| formula | symmetry | case | functional | result |
|---|---|---|---|---|
| InNTi2 MAX phase | - | (10-11)-oriented surface, outermost layer half a plane of N, subsurface In | r2SCAN | tensile surface stress averaged over directions 1.1 N/m |
| NiPt3 | I4/mmm | (112)-oriented surface, outermost layer NiPt3, subsurface NiPt3 | r2SCAN | work function 5.40 eV |